[WC] half-Heusler TaFeSb: frequency of the lowest Γ-point optical mode (negative values denote imaginary frequencies) = 183.2 cm-1
[PET-OMat-S (machine-learned potential)] tetragonal ordered Y3Ga0.5Al0.5C (No. 123): frequency of the lowest Γ-point optical mode (negative values denote imaginary frequencies) = 75.87 cm-1
[DFT-PBEsol] orthorhombic ordered Ba0.5Sr0.5ZrO3 (No. 38): frequency of the lowest Γ-point optical mode (negative values denote imaginary frequencies) = -30.61 cm-1
[PET-MAD-S 1.6 (machine-learned potential)] LiPbAs (P42/mmc): frequency of the lowest Γ-point optical mode (negative values denote imaginary frequencies) = -137.9 cm-1